First-principles data

At the DFT-PBEsol level, Pb3Si2C3 (space group Pm) shows a density of states within about 0.2 eV of the Fermi level of 0.294 states/eV per atom.

According to EAM (force field), Fe2PtPdNi8 (space group P2/m) (+1% biaxial strain in the (001) plane) has an energy relative to the unstrained cell of 2.162 meV/atom and a mean in-plane stress, positive in tension of 2.986 GPa.

At the DFT-PBE level, CaAl2Si2 (space group P-3m1) (+3% biaxial strain in the (0001) plane) shows a density of states within about 0.2 eV of the Fermi level of 0.175 states/eV per atom, an energy relative to the unstrained cell of 17.22 meV/atom and a mean in-plane stress, positive in tension of 4.135 GPa.

At the GFN1-xTB (tight binding) level, ordered Si0.5Ge0.5 (space group P3m1) (at 4 GPa) shows a volume of 22 Å³ per atom.

According to WC, SbB2N3 (space group P3m1) has a density of states within about 0.4 eV of the Fermi level of 0.104 states/eV per atom.

According to DFT (LDA), TaSi3C2Ge2 (space group P3m1) (remark: doubtful: it includes the strain energy of another functional's geometry) has a formation energy of 0.2 eV per atom.

According to DFT-PBEsol, PtPdZn2 (space group Pmmm) (-1% biaxial strain in the (001) plane) has a volume of 14 Å³ per atom.

According to DFT-PBEsol, Sr2CaF6 (space group Immm) has a bulk modulus of 77 GPa.